{"formula": "ordered Hf₀.₅Zr₀.₂₅Ti₀.₂₅Se₂", "sg": "P-3m1", "case": "+1.2% equibiaxial strain in (0001)", "xc": "optB88-vdW", "V/N [Å^3/atom]": 25.5}
{"formula": "ordered ScGa₀.₅Al₀.₅O₃", "sg": "P-6m2", "case": "uniaxial [1-100] strain of -1.5%", "xc": "SevenNet-l3i5 (machine-learned potential)", "ΔE vs. the undeformed cell [meV per atom]": 1.497, "σ_uniaxial (tensile > 0) [GPa]": -2.902}
{"formula": "TiSiC2", "sg": "P63mc", "case": "-2% biaxial strain in the (0001) plane", "xc": "r2SCAN meta-GGA", "hole effective mass (harmonic mean over directions) [m₀]": 0.482}
{"formula": "ordered Sn₀.₅Ge₀.₂₅Si₀.₂₅O₂", "sg": "C2", "case": "+1.5% equibiaxial strain in (100)", "xc": "DFT (PBEsol)", "electron band mass [m₀]": 0.47}